Task: estimate the derived from HSE06, and from the study of doping limits (r2SCAN, against HSE06's band edges) result for Mg2Si2AsP3 (C2).
Answer: separation of the n-type and p-type Fermi-level pinning energies 1.90 eV

Task: estimate the derived from HSE06, and from the study of doping limits (r2SCAN+rVV10, against HSE06's band edges) result for Ag$_{2}$ZnGeTe$_{4}$ (I-4, tetragonal).
Answer: separation of the n-type and p-type Fermi-level pinning energies 0.53 eV

Q: What does derived from HSE06, and from the study of doping limits (r2SCAN, against HSE06's band edges) give for low-pressure Mg$_{3}$BN$_{3}$?
A: The separation of the n-type and p-type Fermi-level pinning energies is 2.89 eV.

Task: estimate the derived from HSE06, and from the study of doping limits (r2SCAN, against HSE06's band edges) result for ordered Cd$_{0.8}$Zn$_{0.2}$O (R3m, rhombohedral).
Answer: separation of the n-type and p-type Fermi-level pinning energies 2.45 eV

Q: What does derived from HSE06, and from the study of doping limits (r2SCAN, against HSE06's band edges) give for gamma-Ge$_{3}$N$_{4}$?
A: The separation of the n-type and p-type Fermi-level pinning energies is 3.11 eV.

Q: What does derived from HSE06, and from the study of doping limits (r2SCAN, against HSE06's band edges) give for Cu$_{2}$InAlSe$_{2}$S$_{2}$ (P1, triclinic)?
A: The separation of the n-type and p-type Fermi-level pinning energies is 1.52 eV.

Q: What does derived from HSE06, and from the study of doping limits (r2SCAN, against HSE06's band edges) give for ScIn$_{3}$S$_{6}$ (scandium indium sulfide) (R3, rhombohedral)?
A: The separation of the n-type and p-type Fermi-level pinning energies is 1.68 eV.

Task: estimate the derived from HSE06, and from the study of doping limits (r2SCAN+rVV10, against HSE06's band edges) result for Ag2CdGeTeSe3 (Cm).
Answer: separation of the n-type and p-type Fermi-level pinning energies 0.51 eV